First-principles data

The reaction Si-O + H2 → Si-H + H-O of one molecule with one Si-O bond in methylated silica glass (SiCOH) with equal numbers of methyl groups and Si atoms (simulation cell Si22C22O33H66) (at one 1.64 Å bond picked for a low transition state, with the attacked Si bonded to 2 O and 2 C, and the leaving O to 2 Si at an angle of 137° to the bond) was studied in transition-state theory on r2SCAN+rVV10 (remark: not checked against measurements; the glass is a bond-switching model; no tunnelling or back reaction), where its lg A at 25 °C (prefactor A in s⁻¹, incl. ZPVE contribution) equals 10.9, its log₁₀ of the elementary-step rate constant in s⁻¹ once the molecule has reached the bond, at 400 °C equals -7.7, its log10(r/s⁻¹) for the per-bond rate r at 400 °C and an equilibrium gas pressure of 1 bar equals -12.3, its lg A at 400 °C (prefactor A in s⁻¹, incl. ZPVE contribution) equals 10.8, its log₁₀ of the elementary-step rate constant in s⁻¹ once the molecule has reached the bond, at 900 °C equals 0.0 and its log10(r/s⁻¹) for the per-bond rate r at 900 °C and an equilibrium gas pressure of 1 bar equals -4.2.
The etch step (*Si)2(*SiH)SiBr + H2O(g) → (*Si)2SiBr(OH) + *SiH2 (H2O breaking the Si-Si dimer bond) on H-Si(100) surface (2×1, 1 H on each dimer atom) (1.18 nm² cell) was studied in transition-state theory on rev-vdW-DF2//r2SCAN+rVV10 (remark: r2SCAN+rVV10 missed its lab check on barriers), where its log base 10 of the number of barrier crossings per second per open site from the gas at 25 °C and 1 Torr equals -16.7, its log base 10 of the number of barrier crossings per second per open site from the gas at 250 °C and 1 Torr equals -8.6, its log base 10 of the number of barrier crossings per second per open site from the gas at 600 °C and 1 Torr equals -4.2, its log₁₀ of the surface reaction rate constant k (s⁻¹) from the adsorbed state at 25 °C equals -11.0 and its log₁₀ of the surface reaction rate constant k (s⁻¹) from the adsorbed state at 250 °C equals -1.5.
Within DLPNO-CCSD(T)/CBS//B3LYP-D4 plus ωB97M-V/SMD solvation, Si–O bond hydrolysis of the low-k SiCOH model cluster Si(CH3)(OH)2-OSiH3 in liquid water (3 further explicit waters, in pure water, associative path) (remark: this method missed its lab check; the change with temperature is unreliable) is found to have a log10 of the reaction rate per bond in 1/s from the Eyring equation for pure water at 80 °C of -6.1 and a log10 of the reaction rate per bond in 1/s from the Eyring equation for pure water at 160 °C of -4.4.
Within optB88-vdW//rev-vdW-DF2, cyclo[CH2CH2CH2CH2CH2CH2] adsorbed on Mo(110) (remark: the same calculation in rev-vdW-DF2 missed its lab check on binding energies) is found to have a ΔG_ads (harmonic approximation, 200 °C, 10 Pa) of 0.34 eV, a ΔG_ads (harmonic approximation, 300 °C, 10 Pa) of 0.56 eV and a ΔG_ads (harmonic approximation, 400 °C, 10 Pa) of 0.78 eV.
Within r2SCAN-D4//PBE0-D3(BJ), the gas-phase reaction Ru(EtCp)Me(CO)2 → Ru(EtCp)Me(CO) + CO (remark: this method missed its lab check) is found to have a ΔH_diss(298 K) of the bond of 230.8 kJ mol⁻¹.
An ordered monolayer of the carboxylic acid C11H5F17O2 (R-COOH → RCOO* + ½ H2, R = 1H,1H,2H,2H-perfluorodecyl) on clean W(110) single-crystal surface (3.54 molecules per nm², 1 per cell) was studied in rev-vdW-DF2 (remark: not checked against measurements; a carboxylate has bent over, and binds through its carbon too), where its monolayer formation energy per molecule from the uncoated substrate and the vapor (negative values favorable) equals -2.84 eV and its ΔE_rxn per unit area (vs uncoated surface + gas, negative if exothermic) equals -10.0 eV/nm².
The reaction BuPO3H2 → O2P(OH)Bu* + H* (by O-H scission; BuPO3H2 = butylphosphonic acid) on amorphous WO3 with an OH density of 4.1 nm⁻², as a model of native W oxide (1.46 nm² cell, gas at 10 Pa) was studied in transition-state theory on rev-vdW-DF2//r2SCAN+rVV10 (remark: this method missed its lab check on sticking probabilities; a lower path may exist; one patch of a glass that a learned potential made; the product can fall back, so it assumes a further step that takes 1 s; the product is barely a minimum; with estimated vibrations), where its log10(net TOF / s⁻¹) at 150 °C, without competing reactions equals -7.1, its log10(net TOF / s⁻¹) at 250 °C, without competing reactions equals -6.5, its log10(net TOF / s⁻¹) at 350 °C, without competing reactions equals -8.1 and its log10(net TOF / s⁻¹) at 450 °C, without competing reactions equals -9.3.
The reaction O-H* + HfCp2Me2 → O-Hf(C5H5)2Me* + CH4 (HfCp2Me2 = bis(cyclopentadienyl)dimethylhafnium) at a full inhibitor layer of acetic acid (bound by AcOH + OH* → C2H3O2* + H2O; 6.7 per nm²), less one molecule per cell, on amorphous HfO2 surface with an OH density of 6.7 nm⁻² (1.19 nm² cell) was studied in rev-vdW-DF2//r2SCAN+rVV10 (remark: not checked against measurements; a surface atom is drawn up, over an unknown barrier; an unconfirmed saddle; one patch of a glass that a learned potential made), where its saddle-point energy relative to the isolated reactants equals 0.77 eV, its activation barrier from the adsorbed state equals 1.40 eV and its change in transition-state energy on inhibition, inhibited minus uninhibited, most favourable site on each surface equals 1.04 eV.
An In atom (bonded to 5 O; 2.87 Å from the defect) at interstitial H (charge +1; as a hydroxyl; nearest metals Zn at 2.4 Å, Zn at 2.4 Å, Ga at 2.7 Å, In at 2.9 Å and Zn at 3.4 Å) in low-density a-InGaZnO4 (ρ = 4.75 g/cm³) was studied in r2SCAN (remark: not checked against measurements; a learned potential made the glass; without the cell's charged background, about 0.2 eV higher per unit of positive charge; with the core hole its sign may differ), where its In 1s binding energy shift without final-state effects, relative to the In average in the defect-free film equals 0.38 eV and its initial-state indium 1s core-electron binding energy minus that of the same atom without the defect equals 0.31 eV.
an N-Si2Ga dangling bond near the polar GaN/Si3N4 interfaces (1.1 Å into the amorphous Si3N4 from interface 1, the Ga face, (0001), of GaN against Si3N4, total charge 0, reaction: N• + H2 → N-H + H) was studied in LC-ωPBE (remark: one path at one site in one model; the released atom ends up bonded, not free; an end point may not be fully relaxed; more than one step, with one saddle converged; not checked against measurements), where its saddle-point energy relative to the neutral dangling bond and H2 at infinite separation equals 2.05 eV.
Within r2SCAN, tantalum and nitrogen co-doped monoclinic ZrO2 (P21/c) with cation-site and anion-site dopant fractions of 3.12% and 1.56% respectively (stress-free, one quasi-random Zr31TaO63N cell) (remark: not checked against measurements) is found to have a shortest lattice parameter of the pseudocubic cell of 5.149 Å, a second-longest pseudocubic lattice parameter of 5.216 Å and a max(apc, bpc, cpc) of 5.332 Å.
the bond-breaking step that turns adsorbed AlClF2 into adsorbed AlF2 plus chlorine adatom on Al/Ir-terminated IrAl(110) was studied in r2SCAN+rVV10//rev-vdW-DF2 (remark: the same calculation in rev-vdW-DF2 missed its lab check; an earlier saddle may be higher), where its activation barrier relative to the adsorbed reactant equals 0.34 eV and its transition-state energy relative to the gas-phase reactant equals -2.13 eV.
Within r2SCAN+rVV10, an MFM capacitor at V = 0 (film: Pca21 Hf0.5Zr0.5O2 (001), both electrodes: TiN (111) with Ti termination) (8 cation planes thick, ordered alloy, rock-salt TiN strained to fit the film, abrupt single-domain model, polarization counted from cubic fluorite, with 1/2 F added for each outermost cation at its top interface, polarized away from the top interface, at the interface that the polarization points toward) (remark: not checked against measurements; the film reconstructed here) is found to have an interplanar distance from the film's interfacial cation layer to the nearest electrode plane of 2.63 Å, a Δz_buckling (first electrode layer) of 0.21 Å, a σ_Bader (electrode half next to the interface) of 5.89 e/nm², an average Bader charge of the film's outermost O atoms of -1.42 e and a maximum protrusion of film oxygen beyond the film's outermost cations of 1.53 Å.
Co(CH3N(CH3)CH2CHN(CH3)CH3) adsorbed on Al/Co-terminated CoAl(110) was studied in rev-vdW-DF2 (remark: this method missed its lab check), where its reaction energy to form it from solid cobalt and gaseous CH4, NH3 and H2 equals 5.37 eV.
layered hexagonal phase of GaN containing calcium at 16.7% and zirconium at 16.7% of the cation sites, constrained to stay flat (stress-free, one quasi-random Ga32Ca8Zr8N48 cell) was studied in r2SCAN+rVV10 (remark: not checked against measurements), where its energy relative to the wurtzite phase equals 235.5 meV per formula unit.
Within transition-state theory on rev-vdW-DF2//r2SCAN+rVV10, the reaction Hf(NMe2)4 → Hf(NMe2)3* + NMe2* (Hf(NMe2)4 = tetrakis(dimethylamido)hafnium) at a full inhibitor layer of 1-hexyne (bound by BuCCH → C6H9* + ½ H2; 6.3 per nm²), less one molecule per cell, on clean (0001) facet of Ru (1.57 nm² cell, gas at 10 Pa) (remark: not checked against measurements; from a constrained structure, not a true saddle; with estimated vibrations) is found to have a decadic logarithm of the rate coefficient in s⁻¹ for reaction out of the adsorbed state at 250 °C of -50.0.
Within ωB97M-V/SMD//B3LYP-D4 with 12 explicit outer waters, aqueous-phase [In(H2P2O7)(H2O)5]+ (octahedral, singlet, ligand bound by 1 phosphoryl O, protonated at phosphoryl O ×2; ligand, in any protonation state: pyrophosphate) is found to have a total charge on the outer waters from IAO population analysis of 0.48 e.
Within optB88-vdW//rev-vdW-DF2, the surface reaction RhCl(CO)_ads → RhCl_ads + CO_ads on Rh(111) with an I precoverage of 4.0 × 10¹⁴ atoms/cm² (1.01 nm² cell) (remark: the same calculation in rev-vdW-DF2 missed its lab check on clean surfaces' barriers; the barrier may be too high, as the path starts above the reactants' lowest state; the saddle has no imaginary mode on a rigid slab) is found to have an activation barrier relative to the adsorbed reactant of 0.72 eV, a reverse barrier referenced to the products adsorbed separately of 0.50 eV and an ETS(covered) − ETS(clean), both relative to the gas phase of 0.44 eV.
An added P atom (bonded to 1 O at 1.63 Å and 2 Ge at 2.36 Å; 0.3 Å into the Si0.75Ge0.25 from the Si0.75Ge0.25/SiO2 interface at the channel's lower face) at a Si dangling bond (backed by two Ge and one O) with P in place of the Si (charge 0; 0.3 Å into the Si0.75Ge0.25 from the Si0.75Ge0.25/SiO2 interface at the channel's lower face) in a stack of HfO2/SiO2/strained-Si0.75Ge0.25(001) stack (Si in-plane lattice parameter) was studied in PBEsol ΔSCF on HSE06 geometries (remark: atoms' shifts narrowly missed their lab check; one small model of the interface; the alloy is an ordered stand-in), where its P 2p3/2 core-level binding energy with respect to the valence band maximum of Si0.75Ge0.25, calibrated against one experimental line equals 130.12 eV.
Within PBEsol, LuZn3 [Pnma] (r2SCAN structure, axes b < a < c) is found to have a Sharvin conductance per unit area through the (001) plane of 0.341 ×10¹⁵ S/m², a Sharvin conductance per unit area through the (100) plane of 0.456 ×10¹⁵ S/m², a Sharvin conductance per unit area through the (010) plane of 0.529 ×10¹⁵ S/m², a Sharvin conductance per unit area through the (110) plane of 0.519 ×10¹⁵ S/m², a Sharvin conductance per unit area through the (101) plane of 0.458 ×10¹⁵ S/m² and a Sharvin conductance per unit area through the (011) plane of 0.512 ×10¹⁵ S/m².
Na_i in amorphous TiSi2O6 (charge +1, Fermi level at mid-gap, mean over cells' lowest sites) was studied in r2SCAN+rVV10 on r2SCAN geometries (remark: not checked against measurements; a learned potential made the glass), where its dissolution energy relative to bulk Na equals -3.17 eV and its E_sol vs. isolated Na atom equals -4.31 eV.
The reaction O-SiMe2(NMe2)* + H2O2 → O-SiMe2(OOH)* + HNMe2 (co-reactant's ligand exchange; following O-H* + SiMe2(NMe2)2 → O-SiMe2(NMe2)* + HNMe2; the grafted Si is bonded to one O of the surface) on α-cristobalite SiO2(101) with 4.9 single silanols per nm² (1.63 nm² cell) was studied in ωB97M-V//r2SCAN+rVV10 with a CCSD(T) cluster correction (remark: not checked against measurements), where its pre-reaction adsorption energy, negative when bound equals -0.69 eV, its reaction energy ΔE, separated reactants → separated products equals -0.32 eV, its reaction energy ΔE, separated reactants → adsorbed products (before desorption) equals -1.25 eV and its ΔE_des of the gaseous product equals 0.93 eV.
Within ωB97M-V without VV10//ωB97X-D3(BJ), gaseous HfEt (name: ethylhafnium) (remark: not checked against measurements) is found to have an electronic contribution to the mean static polarizability of 17.3 Å3.
Si occupying Cu sites at the (211) twin boundary of θ-CuAl2 (one solute atom per 0.74 nm²) was studied in RPBE (remark: not checked against measurements), where its change in ideal work of separation per segregant atom, Rice-Wang thermodynamic model, segregant at its most favourable site on either fracture surface (negative if embrittling) equals -0.53 eV.